Calculated properties

According to PET-OMat-S (machine-learned potential), NiCu9 (space group P-6m2) has a bulk elastic modulus of 149 GPa.
At the r²SCAN+rVV10 level, SeS2 (space group C2) shows a bulk elastic modulus of 18 GPa.
At the PBE level, rock-salt hafnium nitride shows a bulk elastic modulus of 270 GPa. Measurements on it find a bulk modulus of 306 GPa (rock salt).
According to PBEsol, cubic HgTe₄Zn₃ (space group P4̄3m) has a bulk elastic modulus of 47 GPa.
According to PBEsol, orthorhombic disilicon dinitride oxide (space group Cmc2₁) has a bulk elastic modulus of 125 GPa.
According to PET-MAD-S 1.6 (machine-learned potential), trigonal CHfN₂Ti₂ (space group P3m1) has a bulk elastic modulus of 245 GPa.
At the Stillinger-Weber (force field) level, rhombohedral CdHgS₅Zn₃ (space group R3m) shows a bulk elastic modulus of 84 GPa.
At the PET-OMAD-S (machine-learned potential) level, trigonal Cs₄I₈InTl₃ (space group P3̄m1) shows a bulk elastic modulus of 12 GPa.
At the LDA level, rhombohedral phosphorus triiodide (space group R3̄) shows a bulk elastic modulus of 30 GPa.
At the PBE level, monoclinic Pb₆SSe₃Te₂ (space group Cm) shows a bulk elastic modulus of 25 GPa.
According to MACE-MPA-0+D3(BJ) (machine-learned potential), rhombohedral gadolinium orthogallate (space group R3c) has a bulk elastic modulus of 141 GPa.
According to MEAM (force field), orthorhombic Co₂MnNi (space group Pmm2) has a bulk elastic modulus of 188 GPa.
According to MACE-MPA-0 (machine-learned potential), monoclinic As₂GaIn₃PSb (space group Pm) has a bulk elastic modulus of 53 GPa.
According to MACE-MPA-0 (machine-learned potential), monoclinic Al₂CdHgIn₂O₈ (space group Pm) has a bulk elastic modulus of 140 GPa.
According to r²SCAN, monoclinic Ge₂O₈SiSn (space group Pm) has a bulk elastic modulus of 254 GPa.
At the PET-MAD-S 1.6+D3(BJ) (machine-learned potential) level, Mo4S7Se (space group Cm) shows a bulk elastic modulus of 52 GPa.
At the MACE-MPA-0 (machine-learned potential) level, orthorhombic CuInO₄Sn (space group Imma) shows a bulk elastic modulus of 110 GPa.
At the MACE-MPA-0 (machine-learned potential) level, tetragonal CoFe₆Ni₂Pd (space group P4mm) (remark: doubtful: it relaxed to a cell whose proportions differ from the given one's by over 8%) shows a bulk elastic modulus of 180 GPa.
At the PET-OMat-S (machine-learned potential) level, triclinic AsGa₆P₃Sb₂ (space group P1) shows a bulk elastic modulus of 59 GPa.
At the PET-OMAD-S (machine-learned potential) level, monoclinic GeN₈Si₄Zr (space group Pm) shows a bulk elastic modulus of 194 GPa.
At the PET-OMAD-S (machine-learned potential) level, tetragonal Al₄CuRh (space group I422) shows a bulk elastic modulus of 114 GPa.
At the MACE-MPA-0 (machine-learned potential) level, rhombohedral Al₄HgNi (space group R3̄m) shows a bulk elastic modulus of 82 GPa.
According to PBEsol, CsRbSnI6 (space group F-43m) has a bulk elastic modulus of 12 GPa.
At the PBE+D3(BJ) level, monoclinic HfNbS₄ (space group P2/m) shows a bulk elastic modulus of 46 GPa.